Simulation summary

We ran PBEsol ΔSCF on r²SCAN+rVV10 geometries on a surface Al atom (bonded to F and 4 O, and to Cl of the adsorbate; 1.8 Å below the adsorbate-free surface's top heavy atom) beside intact adsorbed HCl on non-crystalline Al2O3 carrying 7.2 fluorine atoms per nm² of surface (coverage = 0.90/nm2) (remark: its lab check passed, but had no case like this; one small patch, and a learned potential made the glass; the surface is metastable, as it has a lower form; its calibration, in a metal, may not carry over; a bond of the surface opens) and found that its aluminum 2p3/2 ionisation energy referred to the adsorbate-free surface's vacuum level after calibration against a single measured line is 81.59 eV.